Y4SbAsS3 (space group P-6m2) by revPBE (remark: doubtful: it includes the strain energy of another functional's geometry) => mixing energy relative to Y4As2S3 and Y4Sb2S3 in the P-6m2 structure 19.70 meV atom⁻¹